Simulation summary

the aqueous cleavage of the Si-N bond of Si(NHSiH3)2(NH2)-NH2 (a cluster model of silicon nitride) by water (helped by H2PO4⁻), 3 further explicit waters, etchant at 1 mol/L, associative path by LC-ωPBE-D3(BJ)/SMD//B3LYP-D4 (remark: this method missed its lab check) -> ΔG(INT3, adduct) vs. separated reactants at 25 °C -9.5 kJ mol⁻¹, free energy ΔG of the fourth reaction intermediate referenced to infinitely separated reactants (adduct, 25 °C) -26.8 kJ mol⁻¹, free-energy difference at 25 °C (fifth transition state, with Si–O cleavage, minus separated reactants) 21.4 kJ mol⁻¹, relative free energy ΔG of the adduct IM5 at 25 °C (separated reactants taken as zero) -22.2 kJ mol⁻¹, relative free energy of TS6 (Si-N scission, 25 °C, isolated reactants = 0) 0.0 kJ mol⁻¹, ΔG of the product complex vs. separated reactants (25 °C) -60.0 kJ mol⁻¹
one Ta atom on suspended single-layer 1T-ZrS₂ with a closest-spaced pair of V_S, one per face by r²SCAN+rVV10 (remark: this method missed its lab check; includes a lasting relaxation of the sheet; the empty opening is metastable; a lower state that displaces an atom of the sheet isn't counted) -> adsorption energy at the most stable site, relative to the isolated atom (positive = bound) 6.18 eV, energy relative to bulk Ta at its deepest site 2.13 eV, ΔE_min (ref. adatom on pristine sheet) -0.40 eV
interstitial F in amorphous Ga-Zn oxide (Ga:Zn = 1:2), at a site where it rests at charge -1 as a fluoride ion, with F bonded to Zn at 2.04 Å, Zn at 2.07 Å, Zn at 2.23 Å, Fermi level at the conduction band minimum, against ½F2 by HSE06 (remark: a learned potential made the glass; not checked against measurements; one site in one model) -> energy of formation for charge state -1 -3.57 eV
F impurity at the Σ9 (221)[1-10] symmetric tilt grain boundary in face-centered cubic Cu, most favorable interstitial site, 1 solute per 0.77 nm² of boundary by r2SCAN (remark: this method missed its lab check) -> ΔE_seg (bulk Cu substitutional reference, negative = exothermic segregation) -0.64 eV
removal of one neutral CO fragment from the free Mo(CO)(PF₃)⁻ ion to leave Mo(PF₃)⁻ by ωB97M-V//ωB97X-D3(BJ) (remark: not checked against measurements; a ground state's spin is unsure; spin-contaminated) -> D(0 K) 2.03 eV
an O vacancy near the interface of amorphous SiO2 on amorphous InGaZnO4, 0.1 Å into the amorphous SiO2 from interface 2, total charge 0, reaction: the O vacancy + H2 → 2 H on its cations by RPBE (remark: one path at one site in one model; not checked against measurements) -> initial-state energy relative to the isolated neutral site and gas-phase H₂ 0.90 eV, energy at the top of the minimum-energy path relative to the unreacted neutral site and isolated H₂ 2.13 eV, FS energy referenced to the separated reactants, neutral site and gas-phase H₂ 0.16 eV
GaP, Ti substitutional on Ga, charge +1, defect conc. 1E20 cm-3, w/o free-carrier scattering by HSE06 (partly with r²SCAN force constants) + T-matrix and Boltzmann transport (remark: the same calculation in r2SCAN missed its lab check on dopants that give free carriers; the defect's scattering is probably a little low; from a small supercell, whose images affect the defect strongly) -> mean phonon-defect scattering rate τ⁻¹ at 0.5 THz from the force-constant perturbation VK alone 0.020 ns⁻¹, mean phonon-defect scattering rate τ⁻¹ at 1 THz from the force-constant perturbation VK alone 0.36 ns⁻¹, mean phonon-defect scattering rate τ⁻¹ at 1.5 THz from the force-constant perturbation VK alone 2.3 ns⁻¹, mean phonon-defect scattering rate τ⁻¹ at 2 THz from the force-constant perturbation VK alone 9.8 ns⁻¹, mean phonon-defect scattering rate τ⁻¹ at 3 THz from the force-constant perturbation VK alone 50 ns⁻¹
amorphous multicomponent oxide with In, Ga and Zn cations in a mole ratio of 2:1:2, In atom (neighbours O at 2.09, 2.11, 2.15, 2.17 and 2.18 Å; nearest metal Zn at 2.99 Å), defect-free, melt-quenched sample 3 by LAK ΔSCF on r²SCAN geometries (remark: not checked against measurements; a learned potential made the glass) -> In 3d XPS binding energy shift vs. the mean over In atoms in the defect-free film 0.06 eV
B₂CaIr₂ [Fddd], relaxed using the r2SCAN functional, a the shortest axis and c the longest by r²SCAN with spin–orbit coupling + Boltzmann transport with a constant mean free path (remark: the same calculation in r2SCAN missed its lab check; the mean Hall coefficient's sign depends on the scattering that is assumed; so anisotropic that a polycrystal's value can lie far from the mean) -> effective carrier density derived from the magnitude of the averaged Hall coefficient at 295 K 0.925 ×10²² cm⁻³, Hall mobility per nm of mean free path at 295 K 1.61 cm²/Vs
freestanding HfO₂ membrane with (101) faces and 6 cation layers, derived from the tetragonal P42/nmc polymorph, indices referred to a 3.6 × 3.6 × 5.2 Å cell, clean surfaces, 2 In substituting for Hf and 1 O vacancy per 45 Å² surface cell, dopants in the top cation layer by one-shot HSE06 on r²SCAN+rVV10 orbitals and geometries (remark: the same calculation in r2SCAN+rVV10 missed its lab check; includes the doped film's leaving its phase; the doped film is only metastable with the dopants in the middle) -> segregation energy from the film's middle (negative if favorable) -1.577 eV per In
I elimination from adsorbed cyclo[CH(SiI₂)CHCHCHCH] to adsorbed cyclo[CH(SiI)CHCHCHCH] plus adsorbed I on the Si-terminated CoSi₂(111) surface by rev-vdW-DF2 (remark: this method missed its lab check; the saddle has no imaginary mode on a rigid slab) -> reaction barrier measured from the adsorbed reactant 0.06 eV
Ge, Mn in an interstitial position by r2SCAN -> nearest-neighbour Mn–Ge distance, charge state +2 2.53 Å, nearest-neighbour Mn–Ge distance, charge state +1 2.48 Å, nearest-neighbour Mn–Ge distance, charge state 0 2.47 Å
monoclinic HfO2 [P21/c], interstitial H next to interstitial H, net spin 0 μB at charge +2 and 1 μB at charge +1 by HSE06 (remark: one charge is never the lowest (negative U); the pair isn't bound at some charges) -> transition level ε(2+/+) measured from the VBM 5.32 eV, transition level ε(2+/+) measured down from the CBM 0.40 eV
gaseous WF3, name: tungsten trifluoride by r²SCAN-D4//ωB97X-D3(BJ) (remark: not checked against measurements) -> vertical detachment energy (VDE) of the anion 1.20 eV
the Σ33 (441)[1-10] symmetric tilt grain boundary in CsCl-type RhAl by PBEsol + Landauer transport (remark: the same calculation in r2SCAN missed its lab check on pure metals' clean boundaries) -> specific resistance (resistance × area) 3.47 fΩ m², mean electron reflection probability 59.6 %, Landauer G/A 0.1719 ×10¹⁵ S/m²
amorphous Si₃N₄ film surface with NH₂ and NH site densities of 4.3 and 4.3 nm⁻², respectively, reaction N-H* + Ru(tmm)(CO)3 → N-Ru(CO)3(tmm·H)* (Ru(tmm)(CO)3 = tricarbonyl(trimethylenemethane)ruthenium) at a full inhibitor layer of hexafluoroacetylacetone (enol) (bound by Hhfac + NH2* → C5HO2F6* + NH3; 1.7 per nm²), less one molecule per cell,, simulation cell cross-section 1.16 nm² by ωB97M-V//r²SCAN+rVV10 (remark: not checked against measurements; its edge-sharing tetrahedra may be unusually reactive; one patch of a glass that a learned potential made; the slab has a lower form) -> ETS − E(separated reactants) 0.59 eV, Ea from the adsorbed state 1.42 eV, ΔE‡ shift of the TS level by the inhibitor (inhibited − uninhibited, best site on each) 0.04 eV, reaction energy from the separated reactants to the adsorbed products -0.45 eV
Ir [Fm-3m], freestanding 1.16 nm (100) film, 6-atomic-layer slab, ordered H adsorption on the top side at 6.7 × 10¹⁴ atoms/cm², conduction along [011] at 300 K, site-projected within atomic spheres by r2SCAN -> ballistic conductance fraction on the H adatoms 0.1 %, ballistic conductance projected onto layer 1 from the top, normalized to the total 17.4 %, ballistic conductance projected onto layer 2 from the top, normalized to the total 14.4 %, ballistic conductance projected onto layer 3 from the top, normalized to the total 15.9 %, ballistic conductance projected onto layer 4 from the top, normalized to the total 16.1 %, ballistic conductance projected onto layer 5 from the top, normalized to the total 16.4 %
the aqueous equilibrium [PtCl(OH)5]²⁻ + Cl⁻ + H⁺ ⇌ [PtCl2(OH)4]²⁻ + H2O by LC-ωPBE-D3(BJ)/SMD//B3LYP-D4 with no outer waters and a literature proton hydration energy (remark: not checked against measurements, and ωB97M-V/SMD's mean absolute error on binding constants is 8.1 log units) -> logarithm of the equilibrium constant (log_10 K) at 25 °C 16.4
reaction Se(NH₂)₂⁺(g) → Se(NH₂)⁺(g) + NH₂(g) by ωB97M-V//ωB97X-D3(BJ) (remark: not checked against measurements; spin-contaminated) -> D(0 K) 2.82 eV
gaseous BaH2, name: barium dihydride by ωB97M-V without VV10//ωB97X-D3(BJ) (remark: not checked against measurements) -> mean electronic polarisability at zero frequency 9.18 Å3
SiH2I2 adsorbed on Ni/Si-terminated NiSi(111) precovered with 2.6 Si per nm², 1.16 nm² cell by r²SCAN+rVV10//rev-vdW-DF2 (remark: the same calculation in rev-vdW-DF2 missed its lab check on clean surfaces) -> E_ads (negative if bound) -0.61 eV
gaseous Zn(C2H5)(hfac), 10 Pa in 100 Pa of N2, hfac: hexafluoroacetylacetonate by unimolecular rate theory on PBE0-D3(BJ) (remark: the same calculation in ωB97M-V missed its lab check on main-group rates) -> log10(k_tot/s⁻¹) for one-step unimolecular decomposition at 100 °C -15.2, log10(k_tot/s⁻¹) for one-step unimolecular decomposition at 200 °C -9.3, log10(k_tot/s⁻¹) for one-step unimolecular decomposition at 300 °C -5.1, log10(k_tot/s⁻¹) for one-step unimolecular decomposition at 400 °C -1.6, temperature at which the total single-step unimolecular decomposition rate constant reaches 0.01 s⁻¹ 385 °C
rutile O₂Sn [P4₂/mnm], N substitutional on O, charge +1, spin 1, about Cs symmetry, nucleus: N with 3 Sn at 2.14 to 2.43 Å, part of the defect and with the most spin by DD-PBE0 on HSE06 geometries (remark: this charge is never the stable one) -> isotropic ¹⁴N hfcc 17.6 MHz, ¹⁴N dipolar HFCC A_dip (A∥ = A_iso + 2A_dip) -20.0 MHz, e²Qq/h (¹⁴N) -5.19 MHz, Voronoi spin population of the atom 1.668 electrons
single gas-phase pair of neutral S and V atoms, lowest state found, E(AB) − E(A) − E(B) by scalar-relativistic ωB97M-V (remark: not checked against measurements) -> interaction potential at an internuclear distance of 0.5 Å 792.7 eV, interaction potential at an internuclear distance of 0.6 Å 471.7 eV, interaction potential at an internuclear distance of 0.7 Å 295.6 eV, interaction potential at an internuclear distance of 0.8 Å 180.0 eV, interaction potential at an internuclear distance of 0.9 Å 107.9 eV, interaction potential at an internuclear distance of 1 Å 66.01 eV